Computed values

At the r²SCAN+rVV10 level, BCl₃ on clean GaAs(110) (associative (non-dissociative) adsorption at 0.74 nm⁻²) shows a shortest bond length between an B atom of the adsorbate and an As atom of the surface of 2.13 Å and a largest Δr(B–Cl) upon adsorption of 0.161 Å.